DFT results

| compound | functional | ideal work of separation [J m-2] | shortest nearest-neighbour distance across the interface [Å] | contact potential difference [eV] |
|---|---|---|---|---|
| fcc Cu(100)/hexagonal NbN(10-10) interface | r2SCAN+rVV10 | 2.39 | 1.98 | -1.01 |